First-principles data

* the gas-phase protolysis WH2(O)Cl2 + H2 → WH3(O)Cl + HCl: ωB97X-D3(BJ) r_W–H (new bond in product 1) 1.69 Å, MBO(W–H) for the new bond in the first product 0.95, first product's Hirshfeld charge on tungsten 0.56 e, new H–Cl bond length in the second product 1.28 Å, Mayer bond order of the new H-Cl bond in the second product 0.99
* gas-phase abstraction WH2Cp2 + CF3 → WHCp2 + CHF3: ωB97X-D3(BJ) reacting W-H bond length in reactant 1 1.70 Å, MBO(W–H) for the reacting bond in the first reactant 0.90, Hirshfeld partial charge on the W atom of the first reactant 0.17 e